DFT results

crystal & space group & system & method & remark & result \\
\hline
tetragonal ordered Ta₀.₅Nb₀.₅Cr₂ & I4̄m2 & - & MS-PBEl & - & electronic DOS in a window of about ±0.4 eV centered on the Fermi energy 0.997 states/eV per atom; TaCr₂–NbCr₂ mixing energy (Fd3̄m endmembers as reference) -0.254 meV per atom \\
tetragonal MgHfZrIn₃ & I4/mmm & - & optB86b-vdW & - & electronic DOS in a window of about ±0.4 eV centered on the Fermi energy 0.565 states/eV per atom \\
TiCu3 & P4/mmm & - & DFT-PBEsol & - & electronic DOS in a window of about ±0.4 eV centered on the Fermi energy 1.361 states/eV per atom; spin polarization near EF 12.04 %; isotropic shear modulus μ (Hill approximation) 33.93 GPa; E_VRH 94.52 GPa; single-crystal elastic constant C11 161.9 GPa; single-crystal elastic constant C12 138.8 GPa \\
Pt2Pd2Mg & Immm & - & DFT-HSE06 & - & electronic DOS in a window of about ±0.4 eV centered on the Fermi energy 0.570 states/eV per atom \\
orthorhombic Ti₂BC & Amm2 & - & DFT-HSE06 & - & electronic DOS in a window of about ±0.4 eV centered on the Fermi energy 0.266 states/eV per atom; highest phonon frequency at q = 0 for the cell used in the calculation 712.4 cm^-1 \\
TiTe & Pnma & - & LDA (VWN) & - & electronic DOS in a window of about ±0.4 eV centered on the Fermi energy 0.751 states/eV per atom \\
tetragonal V₂FeW & P4/mmm & - & DFT-r2SCAN & - & electronic DOS in a window of about ±0.4 eV centered on the Fermi energy 0.725 states/eV per atom; highest phonon frequency at q = 0 for the cell used in the calculation 337.5 cm^-1 \\
Sn2Mo2SSe7 & P3m1 & on the lattice of Ti2Mo2SSe7 & r2SCAN+SOC & - & electronic DOS in a window of about ±0.4 eV centered on the Fermi energy 0.303 states/eV per atom \\
HgBi2 & P-3m1 & - & mBEEF & - & electronic DOS in a window of about ±0.4 eV centered on the Fermi energy 0.324 states/eV per atom \\
monoclinic HfZrPt₂Se₄Te₄ & C2/m & - & HSE12 & - & electronic DOS in a window of about ±0.4 eV centered on the Fermi energy 0.121 states/eV per atom \\
monoclinic Ti₂Al₃Ag₃ & Pm & - & DFT-PBEsol & doubtful: the cells may differ in a second way, such as a distortion that only some of them made, so their differences needn't come from the stated change & electronic DOS in a window of about ±0.4 eV centered on the Fermi energy 0.574 states/eV per atom; isotropic shear modulus μ (Hill approximation) 45.95 GPa; E_VRH 122.0 GPa; highest phonon frequency at q = 0 for the cell used in the calculation 335.3 cm^-1 \\
monoclinic HfSnSe₄ & P2/m & - & DFT (LDA) & - & electronic DOS in a window of about ±0.4 eV centered on the Fermi energy 0.285 states/eV per atom; SnSe₂–HfSe₂ mixing energy (P3̄m1 endmembers as reference) 59.42 meV per atom \\